Simulation summary

Formula & Symmetry & Case & Method & Remark & Energy of substitution [eV] \\
\hline
HgGeSb2 & #122 & point defect Al_Ge, 1 in 10 & r²SCAN+D3(BJ)-ATM & - & -0.44 \\
Ti3Ni4 & #148 & point defect La_Ti, 1 in 12 & PET-OMat-S (machine-learned potential) & - & 1.25 \\
delta-Al3Ni2 & #164 & point defect Mn_Al (6-fold site), 1 in 18 & r²SCAN+rVV10 & - & 1.21 \\
Ba2AuInO4 & #123 & point defect Tl_In, 1 in 4 & vdW-DF-C09 & doubtful: it includes the strain energy of another functional's geometry & 2.93 \\
CV2 & #164 & point defect Re_V, 1 in 18 & r²SCAN & - & 0.52 \\
cubic MgO2 & - & point defect Sb_Mg, 1 in 16 & AM05 & doubtful: it includes the strain energy of another functional's geometry & 6.35 \\
Sr2Pd4Zn5 & #69 & point defect Cd_Zn (site 3 of 3), 1 in 15 & HSE & - & 0.34 \\
Ti2TaAl9 & P-1 & Zn substituting for Al (site 3 of 4), 1 in 18 & HSE & - & 0.59 \\
Zr3Pd4 & #148 & point defect Li_Pd (site 2 of 3), 1 in 16 & HSE & - & 1.33 \\
In6GaP4As3 & #8 & point defect Ge_As (next to 4 In), 1 in 9 & HSE & - & 1.65 \\
Ta3In & #223 & point defect Mg_In, 1 in 8 & r²SCAN+SOC & - & 1.04 \\
BaTlAs & #156 & point defect Pt_Tl, 1 in 9 & DFT-LDA & doubtful: it includes the strain energy of another functional's geometry & 0.40 \\